Calculations on a Si dangling bond (backed by two Ge and one O) near the interface of HfO2/SiO2 on Si0.75Ge0.25(001) strained to Si (0.4 Å into the Si0.75Ge0.25 from interface 4, the lower (001) face of Si0.75Ge0.25 against SiO2, total charge 0, reaction: Si• + HCl → Si-Cl + H) with LC-ωPBE (remark: one path at one site in one model; the released atom ends up bonded, not free; not checked against measurements) yield a forward reaction barrier of 1.15 eV. Calculations on a Si dangling bond (backed by three O) near the interface of SiO2 on the polar faces of 4H-SiC (4.6 Å into the amorphous SiO2 from interface 1, the Si face, (0001), of 4H-SiC against SiO2, total charge 0, reaction: Si-H + H′2 → Si-H′ + HH′) with HISS (remark: one path at one site in one model; the same calculation in HSE06 missed its lab check) yield a forward reaction barrier of 3.00 eV, an activation energy of the reverse reaction of 2.98 eV and an energy of reaction (final minus initial state) of 0.02 eV. With RPBE, we obtain for a Si dangling bond (backed by three Si, a model of the Pb1 centre) near the interface of Si4O5N2/Si(001) interface (1.0 Å into the Si from interface 2, total charge 0, reaction: Si-H + HF → Si-F + H2) (remark: one path at one site in one model; not checked against measurements) a forward reaction barrier of 1.21 eV, an activation energy of the reverse reaction of 1.65 eV and an energy of reaction (final minus initial state) of -0.44 eV. With HSE06, we obtain for normal O site near the interface of an amorphous SiO2 film on amorphous InGaZnO4 (1.3 Å into the amorphous InGaZnO4 from interface 1, total charge +1, reaction: O-H → H on another O, sought towards the channel's middle) (remark: one path at one site in one model; may include a change elsewhere in the stack; not checked against measurements) a forward reaction barrier of 0.80 eV, an activation energy of the reverse reaction of 0.59 eV and an energy of reaction (final minus initial state) of 0.20 eV. Calculations on a threefold-coordinated Si atom with one dangling bond and three O neighbours, near the interface between SiO2 and Si0.5Ge0.5(001) strained to the Si lattice (3.6 Å into the amorphous SiO2 from interface 2, total charge 0, reaction: Si• + H2 → Si-H + H) with HISS (remark: one path at one site in one model; the same calculation in HSE06 missed its lab check) yield a forward reaction barrier of 0.48 eV, an activation energy of the reverse reaction of 0.25 eV and an energy of reaction (final minus initial state) of 0.23 eV. Calculations on a Si dangling bond (backed by two Si and one Ge, a centre of the Pb family) near the interface of SiO2 on strained Si0.75Ge0.25(001), lattice-matched in-plane to Si (0.9 Å into the Si0.75Ge0.25 from interface 1, total charge 0, reaction: Si-H + HCl → Si-Cl + H2) with HSE06 (remark: one path at one site in one model; not checked against measurements) yield a forward reaction barrier of 0.95 eV, an activation energy of the reverse reaction of 1.72 eV and an energy of reaction (final minus initial state) of -0.78 eV. With HISS, we obtain for near-interfacial V_O in an amorphous La2O3/HfO2 bilayer, both layers amorphous (0.5 Å into the amorphous La2O3 from interface 1, total charge +1, reaction: H in the O vacancy → the vacancy + H on a nearby anion) (remark: one path at one site in one model; not checked against measurements) a forward reaction barrier of 3.30 eV, an activation energy of the reverse reaction of 0.57 eV and an energy of reaction (final minus initial state) of 2.73 eV. Calculations on trivalent Ge center back-bonded to two Ge atoms and one O atom near the Ge(001)/Al2O3 interface (0.3 Å into the Ge from interface 2, the lower (001) face of Ge against Al2O3, total charge 0, reaction: Ge• + HF → Ge-F + H) with HISS (remark: one path at one site in one model; the released atom ends up bonded, not free; the start is hardly a minimum; not checked against measurements) yield a forward reaction barrier of 0.02 eV and an energy of reaction (final minus initial state) of -0.20 eV. Calculations on an O₂Si≡Si• centre near the SiO2/Si(001) interface, model 2 (0.9 Å into the amorphous SiO2 from interface 1, total charge 0, reaction: Si-H → bare Si + H on a nearby anion) with HSE06 (remark: one path at one site in one model; a route with other bond changes is lower; this method missed its lab check) yield a forward reaction barrier of 3.56 eV and an activation energy of the reverse reaction of 1.04 eV. With HSE06, we obtain for an O vacancy close to the o-Hf0.5Zr0.5O2(100)/a-SiO2 heterointerface (1.8 Å into the orthorhombic Hf0.5Zr0.5O2 from interface 1, total charge 0, reaction: the O vacancy + H2 → 2 H on its cations) (remark: one path at one site in one model; an end point may not be fully relaxed; more than one step, with one saddle converged; not checked against measurements) a forward reaction barrier of 0.49 eV. Calculations on a Si dangling bond back-bonded to three N atoms near the interface of Si3N4 on the polar faces of GaN (1.0 Å into the amorphous Si3N4 from interface 2, the N face, (000-1), of GaN against Si3N4, total charge 0, reaction: Si-H + NH3 → Si-NH2 + H2) with HISS (remark: one path at one site in one model; not checked against measurements) yield a forward reaction barrier of 2.29 eV, an activation energy of the reverse reaction of 1.32 eV and an energy of reaction (final minus initial state) of 0.97 eV. Calculations on an O vacancy near the interface of amorphous Al2O3 on amorphous InGa3Zn2O8 (0.3 Å into the amorphous InGa3Zn2O8 from interface 1, total charge +2, reaction: H in the O vacancy + H on a nearby anion → the vacancy + H2) with HISS (remark: one path at one site in one model; not checked against measurements) yield a forward reaction barrier of 2.16 eV, an activation energy of the reverse reaction of 0.74 eV and an energy of reaction (final minus initial state) of 1.41 eV.